DFT results

Calculations on a Ga atom (bonded to 4 O; 2.04 Å from the defect) at an O vacancy (charge 0; the missing O was bonded to 2 In, 1 Ga and 1 Zn; nearest metals In at 1.9 Å, Zn at 2.0 Å, Ga at 2.0 Å, In at 2.1 Å and Zn at 3.3 Å) in am-InGaZnO₄ with r²SCAN (remark: not checked against measurements; a learned potential made the glass; with the core hole its sign may differ) yield an initial-state Ga 1s core-level binding energy shift relative to the Ga average in the defect-free film of -0.15 eV and an initial-state Ga 1s core-level binding energy shift relative to the same atom in the defect-free structure of -0.32 eV.